compound	space group	functional	result	experiment
S	P3$_2$21, #154	r2SCAN+rVV10	distance to the convex hull 23 meV atom⁻¹; crystal binding energy relative to isolated atoms 3.05 eV atom⁻¹; density ρ 2.24 g/cm3	S (Fddd): cohesive energy 277 kJ/mol (sublimation energy), density 2 g/cm³ (293 K)
Zr$_2$PtGa	P2$_1$/m, #11	r2SCAN	avg. Bader charge (Zr) 1.59 e; avg. Bader charge (Pt) -2.23 e; avg. Bader charge (Ga) -0.96 e	-
YInPo2	R-3m	HSE06	calculated bandgap energy 0.2 eV	-
Sr2AlSn2	Ibam	r2SCAN	wavelength at the reflectance minimum 400 nm; R at the reflectance dip 43 %	-
SrPb$_2$CrF$_8$	P$\bar{1}$, #2	r2SCAN+SOC	magnetocrystalline anisotropy energy per unit volume 0.34 MJ/m³; magnetic anisotropy energy (MAE) 0.42 meV per magnetic atom; anisotropy field 3.6 T; magnetic hardness parameter 2.74; BH_max limit 11 kJ/m³; spin magnetization μ₀M 0.24 T	-
RbAgCoBr$_4$	P2$_1$/m, #11	r2SCAN+U+rVV10	CBM effective mass 11.00 m_0	-
SrPd3Bi2	C2/m	r2SCAN	principal component of the electric field gradient at the strontium site -3.35 ×10²¹ V/m²; quadrupole asymmetry parameter for strontium 0.80; Sr quadrupolar coupling constant C$_Q$ (absolute value) 24.7 MHz; highest nuclear quadrupole resonance frequency of strontium 3.89 MHz	-
Sr2AlRhO6	Fm-3m	r2SCAN	R(450 nm) 9 %; R(550 nm) 10 %; R(633 nm) 15 %; R(650 nm) 15 %	-
Zr2PdPtGa2	P-6m2	r2SCAN	average Bader volume per Zr atom 14.1 Å^3; average Bader volume per Pd atom 20.7 Å^3; average Bader volume per Pt atom 23.4 Å^3; average Bader volume per Ga atom 15.3 Å^3	-
Ca3Sn2O7	Cmc21	r2SCAN	avg. Bader charge (Ca) 1.59 e; avg. Bader charge (Sn) 2.55 e; avg. Bader charge (O) -1.41 e	-
C$_6$H$_{16}$Br$_6$N$_4$O$_4$Re	P$\bar{1}$, #2	r2SCAN+rVV10	elastic stiffness constant C$_{24}$ -5.2 GPa; elastic stiffness constant C$_{25}$ -3.4 GPa; elastic stiffness constant C$_{26}$ -1.7 GPa; elastic stiffness constant C$_{34}$ 0.7 GPa; elastic stiffness constant C$_{35}$ 3.0 GPa; elastic stiffness constant C$_{36}$ 3.4 GPa	-
HfNb$_2$Si	Cmcm, #63	r2SCAN	imaginary dielectric function ε$_2$ (interband only) at 0.5 eV 45; imaginary dielectric function ε$_2$ (interband only) at 0.75 eV 40; imaginary dielectric function ε$_2$ (interband only) at 1 eV 39; imaginary dielectric function ε$_2$ (interband only) at 1.25 eV 30; imaginary dielectric function ε$_2$ (interband only) at 1.5 eV 29; imaginary dielectric function ε$_2$ (interband only) at 2 eV 23	-